Computed values

chlorine-covered (111) surface of silicon, reaction SiH3(g) + Cl* → SiH3Cl(g) (abstraction by a radical) at a surface Si atom, 1.15 nm² cell by HSE06-D3(BJ)//r2SCAN+rVV10 (remark: its k-points omit Γ, so the gap may be too wide) => theoretical band gap of the thin slab before the reaction step (surface states included) 1.62 eV, vacuum-referenced highest occupied level of the unreacted slab -6.32 eV, lowest unoccupied orbital energy of the unreacted slab on the vacuum scale -4.70 eV, theoretical thin-slab Eg at the TS including surface states 0.65 eV, theoretical E_gap (thin slab, incl. surface states, after reaction, any gas product removed) 1.51 eV, slab HOMO energy vs. vacuum after reaction (any gas-phase product removed) -6.31 eV
a-SiO2 slab carrying 1.4 free OH per nm² of surface, etch step (*O)SiF3 + HF(g) + H2O(g) → *OH + H2O(g) + SiF4(g) (HF breaking the last Si-O back bond, with H2O as the proton's relay; once the site has reacted with 2 HF), at the Si that starts bonded to F at 1.56, F at 1.57, F at 1.58 and O at 1.59 Å, whose 1.59 Å bond breaks, 1.45 nm² cell by r2SCAN+rVV10 (remark: one patch of a glass that a learned potential made; one site of one small amorphous model; the surface is metastable, as it has a lower form) => theoretical initial thin-slab band gap including surface states 5.92 eV, theoretical gap between the highest occupied and lowest unoccupied levels of the thin slab, surface states included, after the step and loss of any gaseous product 5.94 eV
β-Si3N4(0001) surface with 6.0 NH2/nm² and 6.0 NH/nm², reaction N-H* + SiH3(NMe2) → N-SiH3* + HNMe2 (first ligand exchange), 1.50 nm² cell by HSE06-D3(BJ)//r2SCAN+rVV10 => theoretical band gap of the thin slab before the reaction step (surface states included) 4.14 eV, vacuum-referenced highest occupied level of the unreacted slab -4.86 eV, lowest unoccupied orbital energy of the unreacted slab on the vacuum scale -0.72 eV, theoretical thin-slab Eg at the TS including surface states 4.25 eV, theoretical E_gap (thin slab, incl. surface states, after reaction, any gas product removed) 4.34 eV, slab HOMO energy vs. vacuum after reaction (any gas-phase product removed) -5.15 eV